SrP (P-62m) | r2SCAN+rVV10 | mean phonon frequency (Sr) 121 cm-1 | mean phonon frequency (P) 227 cm-1
Mn2RhSe4 (Cm), at a temperature of 600 K | r²SCAN | frequency below which heat is carried in 100 nm grains (50%) 51 cm-1 | frequency below which heat is carried in 100 nm grains (90%) 106 cm-1
NiSi3P4 (I-42m), at a temperature of 300 K | r²SCAN | frequency below which heat is carried in 100 nm grains (50%) 122 cm-1 | frequency below which heat is carried in 100 nm grains (90%) 228 cm-1
PdAu2F6 (P-1), free carriers (electrons) | r2SCAN + spin-orbit coupling (remark: The undoped crystal's own electrons and holes change the coefficient by 10 μV/K or more up to 10¹⁹ per cm³ at 600 K and up to 10²⁰ at 900 K, and the second set's often at heavier doping and lower temperature too. Those values hang on the gap, and on giving electrons and holes the same relaxation time. r2SCAN usually makes a gap too narrow. HSE06 gives these bands a gap of 1.90 eV) | Seebeck coefficient at 900 K (doping 1e+18 per cm³) -321 μV/K | Seebeck coefficient at 900 K (doping 1e+19 per cm³) -325 μV/K | Seebeck coefficient at 900 K (doping 1e+20 per cm³) -328 μV/K | Seebeck coefficient at 900 K (doping 1e+21 per cm³) -179 μV/K
BaSe2F10 (C2/c), holes | r2SCAN + spin-orbit coupling | Seebeck coefficient at 600 K (doping 1e+18 per cm³) 799 μV/K | Seebeck coefficient at 600 K (doping 1e+19 per cm³) 601 μV/K | Seebeck coefficient at 600 K (doping 1e+20 per cm³) 402 μV/K | Seebeck coefficient at 600 K (doping 1e+21 per cm³) 201 μV/K
Ba2ZrTiO6 (Fm-3m) | r²SCAN | specific heat at 300 K 0.415 J/(g K)
Ag2SnTe2S (Cmc21), at a temperature of 300 K | r2SCAN+rVV10 | median free path (heat carriers) 16 nm | median speed (heat carriers) 1.2 km/s | median lifetime (heat carriers) 12 ps
Sc2TiO5 (Cmc21), at a temperature of 300 K | r²SCAN | lattice thermal conductivity within one 100 nm grain (a) 6.5 W/(m K) | lattice thermal conductivity within one 100 nm grain (b) 4.7 W/(m K) | lattice thermal conductivity within one 100 nm grain (c) 5.8 W/(m K)